Task: estimate the DFT (r2SCAN) result for Mo2Ta3V [P4/mmm, no. 123].
Answer: average Bader volume of Ta 16.7 Å^3, average Bader volume of V 13.2 Å^3 and average Bader volume of Mo 17.9 Å^3

Q: What does DFT (r2SCAN) give for Ag3LaMg9 [C2/m, no. 12]?
A: The distance between nearest silver atoms is 2.80 angstrom, the shortest Mg–Ag distance is 2.80 angstrom and the shortest La–Mg distance is 3.51 angstrom.

Q: What does hybrid DFT (HSE06) give for ErFNaO4P [C2/m, no. 12] (remark: 4f levels left out)?
A: The calculated minimum direct band gap is 7.64 eV.

Q: What does DFT (r2SCAN) give for AuNi2Pd3 [P4/mmm, no. 123]?
A: The Ni-site μ_spin magnitude (incl. SOC) is 0.98 μ_B, the Pd-site μ_spin magnitude (incl. SOC) is 0.25 μ_B and the total ms (with SOC) is 2.50 μB per formula unit.

Task: estimate the r2SCAN + SOC result for LiGa(SO4)2 [C2/m].
Answer: SOC-corrected r2SCAN band gap 5.20 eV

Task: estimate the DFT (r2SCAN) result for CuGe2LaMn [I-4m2, no. 119].
Answer: worst-axis ρ0λ 23.4 ×10⁻¹⁶ Ω m² and charge-current spin polarization Pj 42 %

Task: estimate the DFT (r2SCAN) result for PtSn2Zr6 [P-62m, no. 189].
Answer: E_form -0.66 eV/atom

Q: What does DFT (r2SCAN) give for PaMo6S8 [R-3]?
A: The electron band mass is 4.30 m0.

Q: What does hybrid DFT (HSE06) give for C12H12Cl4N2O4 [C2/c]?
A: The calculated minimum direct band gap is 5.04 eV and the calculated band gap with SOC is 5.00 eV.

Q: What does DFT (r2SCAN) give for CoErSn [Pnma, no. 62]?
A: The Co-site m_spin magnitude (incl. SOC, excl. 4f moments) is 1.57 μ_B.

Task: estimate the DFT (r2SCAN) result for BaGa2Si2 [Pnma, no. 62].
Answer: ε1 at 633 nm 26 and imaginary permittivity ε″ at 633 nm 20

Q: What does hybrid DFT (HSE06) give for CuTe8V4 [F-43m, no. 216]?
A: The calculated band gap is 0.00 eV.

Q: What does DFT (r2SCAN) give for Zr5B2Te [I4/mcm]?
A: The calculated band gap is 0.00 eV.

Task: estimate the r2SCAN+rVV10 result for C5H6N2O2S [P-1].
Answer: calculated direct band gap deformation potential ∂Eg,dir/∂ln V 1.94 eV and K 13.3 GPa

Q: What does r2SCAN shifted to the HSE06 gap give for Sn2GeF6 [P-1]?
A: The long-wavelength refractive index is 1.78, the electronic dielectric constant is 3.17, the RI at 589 nm is 1.83, the birefringence Δn at long wavelengths is 0.024, the birefringence value (Δn) at λ = 589 nm is 0.030 and the constringence is 21.

Task: estimate the DFT (r2SCAN) result for Mo3W13 [Amm2, no. 38].
Answer: CIE 1976 lightness 80, CIE 1976 a* coordinate -2, CIELAB b* 3 and CIELAB chroma C* 4

Task: estimate the r2SCAN+rVV10 result for CsMgSmTe3 [Cmcm, no. 63].
Answer: V/N 37.9 Å^3/atom

Task: estimate the r2SCAN+rVV10 result for C9H8N4O2S [P-1, no. 2].
Answer: average partial charge on carbon by Bader partitioning 0.20 e, average partial charge on hydrogen by Bader partitioning 0.19 e, average partial charge on oxygen by Bader partitioning -0.49 e, average partial charge on nitrogen by Bader partitioning -0.65 e and average partial charge on sulfur by Bader partitioning 0.27 e

Q: What does r2SCAN+rVV10 give for CsNaPbS2 [C2/m, no. 12]?
A: The centroid of the occupied S 3p PDOS (E_VBM = 0) is -1.41 eV.

Task: estimate the DFT (r2SCAN) result for Al12CaO27Si4 [P-3, no. 147].
Answer: elastic stiffness C15 0.3 GPa

Q: What does hybrid DFT (HSE06) give for Bi2ZnMnO6 [R3]?
A: The largest absolute integrated magnetization in any Mn atomic sphere is 2.63 μ_B.

Q: What does r2SCAN+U+rVV10 give for C4H20MnN2O10S2 [P-1, no. 2]?
A: The E_above_hull is 105 meV per atom and the ρ is 1.91 g cm⁻³.

Q: What does DFT (r2SCAN) give for Cu2IrZr [I4/mmm, no. 139]?
A: The average interband contribution to Im(ε) in the 800–2500 nm range is 12.

Q: What does r2SCAN + SOC give for Au2BiNa4Sb [Amm2, no. 38]?
A: The spin-orbit-induced spin splitting in the valence band is 13 meV, the valence-band spin-splitting constant is 0.57 eV Å, the spin-orbit-induced spin splitting in the conduction band is 0.00 meV and the spin-splitting coefficient αCB is 0.06 eV Å.